DFT results

| Crystal | Symmetry | System | Method | Remark | Result |
|---|---|---|---|---|---|
| alpha-cristobalite SiO₂ (101) surface carrying 4.9 × 10¹⁴ single silanols/cm² | - | band of the Mo-O stretch of O bonded to Mo and Si (mixed with the Si-O stretch of O bonded to Mo and Si; one mode per cell) at the reacting site before the step O-MoCl4* + H2O + H2O → O-MoCl3(OH)* + HCl + H2O (earlier: MoCl5 binds at O-H and loses Cl as HCl), lateral cell size 1.6 nm² | GGA-PBEsol | - | average length of the stretching bonds 1.792 Å |
| the gas-phase dissociative electron attachment e⁻ + PdCpF → PdCp⁻ (rearranged) + F | - | - | PBE0-D3(BJ)//ωB97X-D3(BJ) | not checked against measurements; a ground state's spin is unsure | reaction threshold energy from thermochemistry at 0 K 2.43 eV |
| bare Mo(110) against SiOCH (modelled by methylated amorphous SiO₂ with 2.8 Si-CH₃ and 1.4 OH per nm²) | - | initial uptake of Mo(C6H6)2 with no inhibitor, partial pressure of the precursor: 10 Pa | transition-state theory on rev-vdW-DF2//r2SCAN+rVV10 (no better than guessing on published processes) | this method missed its lab check on sticking probabilities; first steps on ideal surfaces, not a film's selectivity; one patch of a glass that a learned potential made; the limits are for a further step that takes 1 s or no time; the slab may have a lower form; this approach missed its lab check on selectivity; uptake on Mo(110) may be too high; uptake on SiOCH may be too low | lower bound on the base-10 logarithm of the uptake rate on Mo(110) relative to SiOCH at 250 °C 12.0; lower bound on the base-10 logarithm of the uptake rate on Mo(110) relative to SiOCH at 350 °C 10.8; upper end of the range of log10(rate on Mo(110) / rate on SiOCH) for uptake at 250 °C 15.2; upper end of the range of log10(rate on Mo(110) / rate on SiOCH) for uptake at 350 °C 15.6 |
| polar orthorhombic (Pca21) Hf0.5Zr0.5O2 with Gd on 3.12% of the cation sites, Sc on 3.12% of the cation sites and compensating vacancies on 1.56% of the O sites | - | stress-free, one quasi-random Hf15Zr15GdScO63 cell, uniform polarization reversal through the tetragonal structure | DFT-LDA | not checked against measurements | energy barrier to polarisation reversal, ΔE_b 36.9 meV per formula unit; energy difference between the reversed and initial states at fixed dopant positions 12.4 meV per formula unit; half the switched polarization along c 50.8 μC/cm² |
| TaRuSi | Ima2 | r2SCAN structure, axes c < a < b | r2SCAN + Boltzmann transport with a constant mean free path | this method missed its lab check; so anisotropic that a polycrystal's value can lie far from the mean | 1/(e·abs(mean R_H)) at 295 K 0.735 ×10²² cm⁻³; μ_H/λ at 295 K (mean free path λ in nm) 3.29 cm2/V·s |
| 2-atom Ru cluster on Ru(0001), with a full layer of H in fcc hollows | - | lowest-energy structure found, surface reactions included | GGA-PBEsol | the same calculation in r2SCAN+rVV10 missed its lab check; it reacts with the surface, and a lower structure may well be missing | per-atom dissociation energy of the supported cluster into isolated adatoms 0.79 eV; E_form per atom (vs. bulk metal) 2.14 eV; cluster binding energy per atom with respect to atoms in vacuum (> 0 if bound) 5.63 eV |
| gallium monoarsenide (GaAs) | F4̄3m, no. 216 | tensile axis ∥ [111], all other σ_ij = 0 | r2SCAN meta-GGA | not checked against measurements | ε_eng at peak tensile stress 15 % |
| wurtzite ZnO co-doped with Li (4.17% of cation sites) and Al (4.17% of cation sites) | - | fully relaxed, single Zn₄₄Li₂Al₂O₄₈ SQS | r2SCAN meta-GGA | the same calculation in r2SCAN+rVV10 missed its lab check | in-plane optical dielectric constant (perpendicular to c) 4.12; ε∞ (E ∥ c) 4.19 |
| Al₇InN₈ | Cm, no. 8 | Fe interstitial (Feᵢ), ordered phase of the alloy | r2SCAN meta-GGA | - | net atomic charge of Fe from Bader analysis, defect charge state +3 1.03 e; net atomic charge of Fe from Bader analysis, defect charge state +2 0.71 e; net atomic charge of Fe from Bader analysis, defect charge state +1 0.41 e; net atomic charge of Fe from Bader analysis, defect charge state 0 -0.19 e |
| amorphous Ga-Zn-O with Ga:Zn = 5:1 | - | O atom (neighbours Ga at 1.87 Å (which has 3 O), Ga at 1.89 Å (5 O), Ga at 1.89 Å (5 O); 2.86 Å from the defect) at an O vacancy holding one H (charge 0; as H on metal; the missing O was bonded to 2 Ga and 1 Zn; nearest metals Ga at 1.6 Å, Ga at 1.8 Å, Zn at 2.2 Å, Ga at 2.9 Å and Ga at 3.1 Å) | LAK on r2SCAN geometries | a learned potential made the glass; it may ionize in a larger cell; this form is never the stable one in HSE06 | integrated s spin density within the atom's PAW sphere 0.007 electrons; p-electron spin moment of the atom within its PAW sphere 0.066 electrons |
| a-Si₃N₄ [4.3 NH₂ + 4.3 NH per nm²] in comparison with a-SiO₂ [4.1 OH per nm²] | - | initial uptake of HfCl4 after the inhibitor acetylacetone (enol) (100 Pa; a full layer wherever it stays), partial pressure of the precursor: 10 Pa | transition-state theory on HSE06-D3(BJ)//r2SCAN+rVV10 (no better than guessing on published processes) | r2SCAN+rVV10 missed its lab check on sticking probabilities; first steps on ideal surfaces, not a film's selectivity; one patch of a glass that a learned potential made; the slab has a lower form; this approach missed its lab check on selectivity; uptake on Si3N4 may be too high | lg of the rate of uptake on Si₃N₄ divided by the rate of uptake on SiO₂, T = 150 °C 0.0; lg of the rate of uptake on Si₃N₄ divided by the rate of uptake on SiO₂, T = 250 °C 0.0; lg of the rate of uptake on Si₃N₄ divided by the rate of uptake on SiO₂, T = 350 °C 0.0 |
| gaseous diethyl sulfide (Et2S) | - | C atom (bonded to 3 H and C; one of 2 alike), isolated-molecule calculation | PBEsol ΔSCF on r2SCAN+rVV10 geometries | - | C 1s binding energy (referenced to the vacuum level, calibrated to one measured line) 290.70 eV; ΔBE(C 1s) vs. gas-phase CH₄ (reference C bonded to 4 H) -0.14 eV |
| wolfram (W) | Im3̄m, no. 229 | substitutional Ti dopant (Ti_W) | PBEsol + defect scattering theory | spin-orbit coupling would change it | Δρ_0/c in the dilute limit 0.978 μΩ cm per at.% |
| β-trisilicon tetranitride | - | Be atom occupying a Si lattice site (Be_Si), net charge -2 e | HSE06 hybrid DFT | - | on-site force constant of Be along the softest direction 12.2 eV/Å²; intermediate principal on-site spring constant k_mid of beryllium 13.3 eV/Å²; on-site force constant of Be along the stiffest direction 14.1 eV/Å² |
| initially clean RuAl(110) after adsorption of 12.0 Br atoms per nm² | - | reaction Br(g) → Br(surface), lateral cell area of 1.00 nm² | rev-vdW-DF2//r2SCAN+rVV10 | r2SCAN+rVV10 missed its lab check; a rebuilt layer, which a real surface needn't reach; r2SCAN+rVV10's magnetism here may be an artefact | ΔE_r averaged over coverage from 0 to this value -2.84 eV |
| second intermediate in the aqueous cleavage of the P-O bond of PO(OH)2-OPO(OH)2 (a cluster model of phosphosilicate glass) by HF | - | 3 further explicit waters, etchant at 1 mol/L, associative path; at this point: adduct | B3LYP-D4/C-PCM | - | internuclear distance of the scissile P–O bond to the leaving group 1.789 Å; length of the new P-F bond 1.649 Å; angle subtended at the central atom by the added group and the leaving group 178 degrees |
| diamond cubic elemental silicon | - | complex of a F interstitial and a F interstitial (Fᵢ–Fᵢ), most favourable atomic arrangement for each defect charge | HSE06 hybrid DFT | the pair may not be bound; a charge isn't stable at this strain | change in defect formation energy at -1.5% volumetric strain under hydrostatic deformation, charge state +2, Fermi level at the VBM 243 meV; formation energy relative to the unstrained crystal at -2% biaxial strain in the (001) plane, most stable orientation, defect charge +2, Fermi energy at the valence band edge 579 meV; formation energy relative to the unstrained crystal at +2% biaxial strain in the (001) plane, most stable orientation, defect charge +2, Fermi energy at the valence band edge -69 meV; change in defect formation energy at -1% strain under uniaxial stress along [110] for charge state +2, most favorable orientation, Fermi level at the VBM 164 meV; change in defect formation energy at +1% strain under uniaxial stress along [110] for charge state +2, most favorable orientation, Fermi level at the VBM -92 meV |
| gas-phase reaction AlH3(AsH3) → AlH3 + AsH3 | - | - | ωB97M-V//PBE0-D3(BJ) | this method missed its lab check | enthalpy of bond dissociation at 298 K 43.1 kJ mol⁻¹; reaction Gibbs free energy at 298 K and 1 bar 7 kJ mol⁻¹; reaction Gibbs free energy at 500 K and 1 bar -17 kJ mol⁻¹; reaction Gibbs free energy at 700 K and 1 bar -40 kJ mol⁻¹ |
| single Br-for-Mo substitution in the uppermost atomic plane of Mo(111) | - | Br does not stay on-site when relaxed | rev-vdW-DF2 | metastable, as the impurity lies lower away from the site | Δz of Br from the topmost clean-surface atoms (positive outward) 0.98 Å; off-center displacement of Br 1.84 Å; r(Br–nearest Mo) 2.74 Å; net Bader charge of Br -0.55 e; largest host-lattice atomic displacement u_max 0.11 Å |
| Si₃Ge:Ga (P-4m2, [Ga] = 7.5×10²⁰ cm⁻³, 2.08% of Si sites) | - | ordered alloy, periodic array of neutral dopants, site beside 2 Si and 2 Ge, at the undoped r2SCAN lattice, site symmetry mm2, no spin-orbit coupling | TASK on r2SCAN geometries | the same calculation in HSE06 missed its lab check; another form is close in energy, and other methods may prefer it | calculated change in E_g with doping (host-like valence edge to host-like conduction edge) -0.055 eV |
| CH₃OH adsorbate on Co(0001) | - | - | r2SCAN+rVV10//rev-vdW-DF2 | the same calculation in rev-vdW-DF2 missed its lab check | adsorption energy E_ads (negative = bound) -0.70 eV; ΔE_f (vs. CH₄(g), H₂O(g), H₂(g)) 0.58 eV |
| rutile cell of 8 TiO₂ formula units with substitution of 2 Y for Ti and 2 Cl for O | - | lowest arrangement found, stress-free, space group Imma, the ideal rutile cell's axes a ≤ b | GGA-PBEsol | not checked against measurements | lattice parameter a 4.852 Å; lattice constant b 4.852 Å; lattice parameter c 3.165 Å; unit-cell volume per formula unit (V/Z) 36.95 Å^3; maximum deviation of the cell angles from 90° 7.4 degrees |
| tetragonal (P42/nmc) Hf0.5Zr0.5O2 with Be on 6.25% of the cation sites and compensating vacancies on 3.12% of the O sites | - | stress-free, one quasi-random Hf15Zr15Be2O62 cell | HSE06 on r2SCAN+rVV10 geometries | the same calculation in r2SCAN+rVV10 missed its lab check | E − E_Pca2_1 -4.8 meV per formula unit |
| GeSi₃ | P4̄m2, no. 115 | B interstitial (Bᵢ), ordered phase of the alloy | r2SCAN meta-GGA | the guest may have taken a host atom's site; this charge state isn't settled | nearest-neighbour B–Si distance, charge state +1 2.05 Å |